DFT results

[r²SCAN] Al3CuHf3Si2 (P-62m, hexagonal): color coordinate L* = 78, CIELAB a* (+ red, − green) = 1, b* = 2, C*ab = 2
[r²SCAN] YCu2Al (P63/mmc): color coordinate L* = 78, CIELAB a* (+ red, − green) = -4, b* = 14, C*ab = 14
[r²SCAN] CoMnTaTi (F-43m, cubic): color coordinate L* = 79, CIELAB a* (+ red, − green) = 0.00, b* = -2, C*ab = 2
[r²SCAN] AlGa3In (C2/m, monoclinic): color coordinate L* = 94, CIELAB a* (+ red, − green) = 0.00, b* = -1, C*ab = 1
[r²SCAN] delta-TiU2: color coordinate L* = 86, CIELAB a* (+ red, − green) = -1, b* = 0.00, C*ab = 1
[r²SCAN] Au3GeSr2 (Pmm2, orthorhombic): color coordinate L* = 73, CIELAB a* (+ red, − green) = 3, b* = 2, C*ab = 3
[r²SCAN] C14 YOs2 (P63/mmc): color coordinate L* = 83, CIELAB a* (+ red, − green) = 3, b* = 3, C*ab = 4
[r²SCAN] Nb2PdTa2 (I4/mmm, tetragonal): color coordinate L* = 84, CIELAB a* (+ red, − green) = -2, b* = 9, C*ab = 9
[r²SCAN] GaIn5Mg6 (C2/m, monoclinic): color coordinate L* = 89, CIELAB a* (+ red, − green) = -4, b* = -7, C*ab = 8
[r²SCAN] BPt6 (C2/c, monoclinic): color coordinate L* = 86, CIELAB a* (+ red, − green) = 0.00, b* = 7, C*ab = 7
[r²SCAN] Al3La2Zn5 (P-4m2, tetragonal): color coordinate L* = 82, CIELAB a* (+ red, − green) = -2, b* = 2, C*ab = 3
[r²SCAN] YNiRu2C (P4/mmm): color coordinate L* = 76, CIELAB a* (+ red, − green) = 0.00, b* = 3, C*ab = 3
[r²SCAN] AgAuScZn (F-43m, cubic): color coordinate L* = 75, CIELAB a* (+ red, − green) = 7, b* = 15, C*ab = 17
[r²SCAN] LaSnY (I4/mmm, tetragonal): color coordinate L* = 73, CIELAB a* (+ red, − green) = 4, b* = 5, C*ab = 7
[r²SCAN] Pt3Si4TiY2 (P-4m2, tetragonal): color coordinate L* = 76, CIELAB a* (+ red, − green) = 1, b* = 4, C*ab = 4
[r²SCAN] CuHfPt2 (Pmmn, orthorhombic): color coordinate L* = 78, CIELAB a* (+ red, − green) = 1, b* = 2, C*ab = 2